{"compound": "B3 aluminum antimonide", "system": "at a pressure of 2 GPa", "method": "DFT-PBEsol", "Hill shear modulus [GPa]": 29.28, "Young's modulus (Voigt–Reuss–Hill average) [GPa]": 76.00, "elastic stiffness c11 [GPa]": 89.04, "elastic stiffness c12 [GPa]": 49.41, "elastic stiffness c44 [GPa]": 38.05, "expt.": "AlSb (F-43m) at ambient pressure: shear modulus = 33 GPa (polycrystal, 298 K), C11 = 87.69 GPa (single crystal, 298 K); AlSb (cubic ZnS structure, F-43m) at ambient pressure: C44 = 41.6 GPa; AlSb (sphalerite, F-43m) at ambient pressure: C12 = 44.29 GPa (300 K, ultrasonic wave propagation); AlSb (zincblende, F-43m) at ambient pressure: Young's modulus = 79.4 GPa (isotropic polycrystal average)"}
{"compound": "ordered InP0.5As0.5", "space_group": "No. 115", "method": "DFT-PBEsol", "Hill shear modulus [GPa]": 28.73, "Young's modulus (Voigt–Reuss–Hill average) [GPa]": 74.48, "elastic stiffness c11 [GPa]": 105.6, "elastic stiffness c12 [GPa]": 28.92, "elastic stiffness c13 [GPa]": 48.29, "elastic stiffness c33 [GPa]": 85.59}